We ran r2SCANh on BaMg3Te4 in Pm-3m and found that its computed band-gap energy is 0.77 eV.
When HfSnPtSe6 in R3 (at 1.5 GPa) is calculated with r2SCAN+rVV10, the computed band-gap energy is 0.70 eV.
We ran r2SCAN meta-GGA on ordered TaAs₀.₇₅P₁.₂₅ in P1, triclinic and found that its computed band-gap energy is 0.00 eV.
When Sb₃S₂ in R3̄m, rhombohedral is calculated with HSE06 hybrid DFT, the computed band-gap energy is 0.00 eV.
When K₂NaAuO in P4/mmm, tetragonal is calculated with r2SCANh, the computed band-gap energy is 1.67 eV.
When MnZn3Te4 in P-42m (+0.8% biaxial strain in the (110) plane) is calculated with HSE06 hybrid DFT, the computed band-gap energy is 2.16 eV.
We ran vdW-DF on V₂MnRu₃ in P4/mmm, tetragonal (remark: not the ground state) and found that its computed band-gap energy is 0.00 eV.
When NaInTe₂ in C2, monoclinic is calculated with r2SCAN meta-GGA, the computed band-gap energy is 1.12 eV.
We ran CAM-B3LYP on Rb4AuI3 in Cmmm (at 6 GPa) and found that its computed band-gap energy is 6.56 eV.
When PtPdCo₄ in F4̄3m, cubic is calculated with r2SCAN+rVV10, the computed band-gap energy is 0.00 eV.
We ran DFT-LDA on InGaZnO₄ in R3m, rhombohedral (at 2.5 GPa) and found that its computed band-gap energy is 1.35 eV. When InGaZnO4 (R-3m) at ambient pressure is measured, the band gap is 3.5 eV (single crystal).
When Co₃NiMn₄ in Im3̄m, cubic is calculated with HSE06 hybrid DFT, the computed band-gap energy is 0.00 eV.
When AsTeBr in P6₃mc, hexagonal (on the lattice of AsSeBr) is calculated with HSE06+D3(BJ), the computed band-gap energy is 0.94 eV.
We ran PBEsol+DMFT on Ti₄N in Pm3̄m, cubic (on the lattice of Zr4N) and found that its computed band-gap energy is 0.00 eV.
We ran DD-PBE0 on YBi₃O₄Se₂ in Amm2, orthorhombic and found that its computed band-gap energy is 2.06 eV.
When Mg3STe2 in P-3m1 (+2% biaxial strain in the (10-10) plane, other dimensions held) is calculated with rSCAN, the computed band-gap energy is 0.79 eV.
When ZrNb₂C₂ in R3̄m, rhombohedral is calculated with HSE03, the computed band-gap energy is 0.00 eV.
We ran M08-HX on CdIn₄P₄Se in R3m, rhombohedral and found that its computed band-gap energy is 3.39 eV.
When LaLuO₃ in Pmn2₁, orthorhombic is calculated with B1WC, the computed band-gap energy is 3.78 eV. Experimentally, LaLuO3 (perovskite, Pnma) has an optical gap of 5.6 eV.
When CsN₂ in I4/mmm, tetragonal is calculated with HSE06 hybrid DFT, the computed band-gap energy is 0.00 eV.
We ran mTASK on LuRhH₆ in R3̄m, rhombohedral and found that its computed band-gap energy is 2.54 eV.
We ran RS-DDH on In2GaAl2P5 in I-4m2 (+2.25% shear strain between [110] and [001]) and found that its computed band-gap energy is 2.14 eV.
When WMoTe₃Se in Cm, monoclinic is calculated with HSE06 hybrid DFT, the computed band-gap energy is 0.91 eV.
We ran mBJ on chalcopyrite ZnSnSb₂ (-1% uniaxial strain along [110]) and found that its computed band-gap energy is 0.38 eV. As measured, unstrained ZnSnSb2 (chalcopyrite, I-42d) has a band gap of 0.4 eV.